According to G0W0 from r2SCAN, with spin-orbit coupling where it matters, averaged at 300 K, over all directions, Ga<sub>3</sub>Pb<sub>3</sub>SbSi<sub>2</sub>O<sub>14</sub> (space group No. 150) has a ⟨m<sub>h</sub>*⟩ (G₀W₀) of 1.65 mₑ.

According to r2SCAN+U, CuSr<sub>2</sub>As<sub>2</sub>O<sub>8</sub> (space group No. 12) (remark: the magnetic order is undecided) has a magnetic moment per atom of 0.08 μB per atom.

According to r2SCAN+rVV10, without spin-orbit coupling, over all directions, Y<sub>2</sub>CaS<sub>4</sub> (space group No. 62) has an average electron effective mass of 0.50 mₑ.

According to r2SCAN+rVV10, Ta<sub>3</sub>Se<sub>2</sub>S<sub>4</sub> (space group No. 12) has a formation energy from the elements of -1.10 eV atom⁻¹.

According to DFT-r2SCAN, SnC<sub>2</sub>O<sub>6</sub> (space group No. 205) has a volume per atom of 11.9 A^3/atom.

At the DFT-r2SCAN level, Al<sub>3</sub>CuSb<sub>2</sub>Te<sub>2</sub> (space group No. 115) shows a volume per atom of 28.4 A^3/atom.

At the r2SCAN+rVV10 level, SnCdCu<sub>2</sub>Te<sub>4</sub> (space group No. 121) shows a lattice thermal conductivity along the a axis at 300 K from the Boltzmann transport equation with r2SCAN of 5.64 W m⁻¹ K⁻¹, a κ<sub>lat</sub>,b (300 K, BTE, r2SCAN) of 5.64 W m⁻¹ K⁻¹, a lattice thermal conductivity along the c axis at 300 K (BTE, r2SCAN) of 4.29 W m⁻¹ K⁻¹, a mean free path above which phonons carry half of the heat at 300 K (Boltzmann transport, r²SCAN) of 110.8 nm, an average lattice thermal conductivity κ<sub>L</sub> at 300 K without isotope scattering (Boltzmann transport equation, r2SCAN) of 5.26 W m⁻¹ K⁻¹ and a Γ<sub>4ph</sub>/Γ<sub>total</sub> of heat-carrying phonons at 300 K (r2SCAN, BTE) of 19.0 %.

According to r2SCAN+rVV10, the (21-30) SnInS<sub>3</sub> surface (space group No. 162) has a surface energy γ of 0.33 J m-2.